DFT results

| crystal | space group | functional | bulk modulus K [GPa] | measured |
|---|---|---|---|---|
| SrCuF4 | #140 | r2SCAN | 74 | - |
| Zn2TeS | P-4m2 | r2SCAN+rVV10 | 64 | - |
| BaSrMn2O6 | #194 | r2SCAN+U | 134 | - |
| CuP3O9 | #19 | r2SCAN+U | 53 | - |
| Gd2Hf2O7 | Fd-3m | r2SCAN | 182 | - |
| ferroelectric orthorhombic hafnium dioxide | - | r2SCAN | 222 | HfO2 (PbCl2 type, Pnma): bulk modulus 340 GPa |
| Ge2S3 | #5 | r2SCAN+D4 | 18 | - |
| Ta6W5Fe | #71 | r2SCAN | 244 | - |
| CaCdW2O8 | #82 | r2SCAN | 95 | - |
| defect chalcopyrite HgAl2Te4 | - | r2SCAN+rVV10 | 34 | - |
| MgHgSe2 | #31 | r2SCAN | 49 | - |
| Ge5Se6 | #12 | r2SCAN+rVV10 | 48 | - |